Calculated properties

We ran r2SCAN on a (001) slab of monoclinic CoNiSi₂ [P2₁, no. 4] (d_slab = 8.8 Å) and found that its average nearest-neighbor distance is 2.290 Å, its slab thickness d between the centres of the outermost atoms is 7.356 Å and its min. internuclear distance is 2.264 Å.